PdLa2Ge2 in No. 12 was studied in r2SCAN, where its worst-axis ρ0λ equals 117 ×10⁻¹⁶ Ω m². CaSr8 in No. 139 was studied in r2SCAN, where its Ca-site Vzz equals 0.07 ×10²¹ V/m², its η of the EFG at Ca equals 0.00, its size of the Ca NMR quadrupolar coupling CQ equals 0.072 MHz and its highest Ca NQR frequency equals 0.015 MHz. Within r2SCAN+U, Cr3YRa2O8 in No. 123 is found to have an ε2^inter(3 eV) of 1.6 and an ε2^inter(5 eV) of 3.7. PuLaH2I4 in No. 187 was studied in r2SCAN+rVV10, where its nearest-neighbour bond length d(La–H) equals 2.39 angstrom, its nearest-neighbour bond length d(Pu–H) equals 2.39 angstrom, its nearest-neighbour bond length d(Pu–I) equals 3.20 angstrom and its nearest-neighbour bond length d(La–I) equals 3.26 angstrom. Within r2SCAN, Ca5Ba2 in No. 166 is found to have a single-crystal elastic constant C11 of 30.0 GPa, a single-crystal elastic constant C12 of 8.7 GPa, a single-crystal elastic constant C13 of 3.3 GPa, a single-crystal elastic constant C33 of 33.4 GPa, a single-crystal elastic constant C44 of 6.5 GPa and a single-crystal elastic constant C14 of 4.9 GPa. Pt3Pr2Si5 in No. 72 was studied in r2SCAN, where its DOS(EF) equals 0.22 per eV per atom. ordered Mg0.25Hg0.25Cd0.5S in No. 121 was studied in r2SCAN+rVV10, where its K0 equals 62 GPa. CoAs2O4 in No. 84 was studied in r2SCAN+U, where its Pugh's ratio B/G equals 2.45, its longitudinal sound velocity equals 4.71 km s⁻¹, its transverse speed of sound equals 2.42 km s⁻¹, its average acoustic velocity equals 2.71 km s⁻¹, its Debye temperature (ΘD) equals 333 K and its minimum lattice contribution to the thermal conductivity equals 0.91 W/mK. C16H12N2O5Zn in No. 4 was studied in HSE06, where its calculated energy gap equals 3.6 eV. Within r2SCAN+rVV10, Y6GaAs2 in P-62m is found to have a single-crystal elastic constant C11 of 123 GPa, a single-crystal elastic constant C12 of 51.5 GPa, a single-crystal elastic constant C13 of 43.8 GPa, a single-crystal elastic constant C33 of 100 GPa and a single-crystal elastic constant C44 of 48.7 GPa. FeB2O4 in No. 2 was studied in r2SCAN+U, where its nearest-neighbour bond length d(B–O) equals 1.44 angstrom and its nearest-neighbour bond length d(Fe–O) equals 2.10 angstrom. PtNi4 in No. 87 was studied in r2SCAN, where its CIELAB lightness L* equals 87, its a* value equals 0.00, its yellowness (b*) equals 0.00 and its metric chroma C*ab equals 0.00. ZnCaSrSbAs in No. 36 was studied in r2SCAN+rVV10, where its average electron effective mass equals 0.19 m_e. Within r2SCAN, In4IrCa in No. 51 is found to have an ε′(633 nm) of 2.6 and a dielectric loss factor ε″ at 633 nm wavelength of 35. Cs2PbI2Br2 in I4/mmm was studied in r2SCAN+rVV10, where its average electron effective mass equals 0.33 m_e. Within r2SCAN+rVV10, La7GeP5 in Cmcm is found to have a DOS(EF) of 0.24 per eV per atom.